Computed values

Task: estimate the r2SCAN+U result for MnO7P2Zn in P21/c, #14.
Answer: elastic stiffness constant C46 -13.5 GPa

Task: estimate the r2SCAN result for CsTcO4 (caesium pertechnetate) in Pnma, #62.
Answer: band gap pressure coefficient 8.5 meV/GPa, theoretical band gap volume deformation potential -0.13 eV, theoretical derivative of the smallest direct gap with respect to ln V -0.12 eV and bulk modulus (K) 15.6 GPa

Q: What does r2SCAN give for the 99Ru Mössbauer spectrum of BaRuGa3 in Pm-3m?
A: The isomeric shift of ruthenium referred to Ru metal is -0.26 mm/s and the signed quadrupole coupling constant (QCC) of Ru is 0.00 mm/s.

Q: What does r2SCAN give for the Nb-Pt-Al compound NbPt5Al in P4/mmm, #123?
A: The reflectance at a wavelength of 450 nm is 66 %, the reflectance at a wavelength of 550 nm is 59 %, the reflectance at a wavelength of 633 nm is 59 % and the reflectance at a wavelength of 650 nm is 59 %.

Task: estimate the r2SCAN result for the La-Zn-Al compound LaZn2Al2 in I4/mmm, #139.
Answer: mean ε2 over 800–2500 nm (interband only, no Drude term) 30

Task: estimate the r2SCAN result for La5Sn2Ge2 in Cmce.
Answer: Sn 5p orbital occupancy per atom 3.0, Sn 5p-band center vs. EF (occupied states) -1.40 eV, Ge 4s orbital occupancy per atom 1.4, Ge 4s-band center vs. EF (occupied states) -8.00 eV, Ge 4p orbital occupancy per atom 2.9 and Ge 4p-band center vs. EF (occupied states) -1.89 eV

Q: What does r2SCAN give for the Ti-Rh-Ir compound Ti2RhIr5 in Pbam, #55?
A: The main component Vzz of the EFG tensor at Ti is -0.20 ×10²¹ V/m², the EFG asymmetry parameter η at the Ti site is 0.70, the absolute value of the nuclear quadrupole coupling constant of titanium is 1.16 MHz, the maximum titanium nuclear quadrupole resonance (NQR) frequency is 0.237 MHz, the main component Vzz of the EFG tensor at Rh is -2.28 ×10²¹ V/m² and the EFG asymmetry parameter η at the Rh site is 0.35.

Q: What does HSE06 give for S4SbTa in P2/m, #10?
A: The theoretical bandgap energy is 0.00 eV.

Q: What does r2SCAN give for the neodymium nickel boride Nd3Ni13B2 in P6/mmm, #191 (remark: metallic, and in good metals electrons carry most of the heat)?
A: The B/G is 2.14, the vl is 5.48 km/s, the transverse elastic wave velocity vt is 2.94 km/s, the average elastic wave velocity vm is 3.29 km/s, the ΘD is 416 K and the minimal lattice thermal conductivity (k_min) is 1.1 W/mK.
In experiments on it, the Debye temperature is 285.9 K (from data over 0.3-300 K).

Q: What does r2SCAN give for the Zr-Co-Ga compound Zr4Co3Ga16 in P4/mmm, #123?
A: The ΔHf is -0.41 eV per atom.

Task: estimate the r2SCAN result for ZnAs in P-1.
Answer: elastic stiffness constant C11 144 GPa, elastic stiffness constant C12 57.3 GPa, elastic stiffness constant C13 16.3 GPa, elastic stiffness constant C22 142 GPa, elastic stiffness constant C23 18.1 GPa and elastic stiffness constant C33 96.3 GPa

Task: estimate the r2SCAN result for the Sr-Pt-Ga compound Sr2PtGa3 in Fmmm, #69.
Answer: first-neighbor distance r(Pt–Ga) 2.49 Å, first-neighbor distance r(Sr–Pt) 3.28 Å and first-neighbor distance r(Sr–Ga) 3.34 Å

Task: estimate the r2SCAN+rVV10 result for Ni2CoS6 in C2/m.
Answer: ΔHf -0.35 eV per atom

Q: What does r2SCAN+rVV10 shifted to the HSE06 gap give for the silver mercury indium bromide AgHg2InBr4 in P1, #1?
A: The theoretical offset of the absorption onset above the band gap is 0.04 eV, the energy at which direct absorption first reaches 10 per micrometre is 2.23 eV, the α at 589 nm (direct transitions only) is 8.8 per μm and the maximum theoretical PV efficiency for a 0.5-micrometer-thick absorber (direct absorption only) is 30.2 %.

Q: What does r2SCAN+rVV10 give for Rb3InBr4 in I4/mmm?
A: The electron DOS effective mass is 1.3 mₑ, the effective DOS Nc (T = 300 K) is 3.6e+19 cm^-3, the energy difference between the first and second conduction bands is 0.00 eV, the effective mass (holes) is 0.54 mₑ, the hole DOS effective mass is 1.3 mₑ and the hole effective density of states (Nv) at room temperature is 3.5e+19 cm^-3.

Q: What does r2SCAN give for the barium zinc germanide Ba3Zn3Ge2 in Cmcm, #63?
A: The Ge 4p orbital occupancy per atom is 4.2 and the Ge 4p-band center vs. EF (occupied states) is -1.69 eV.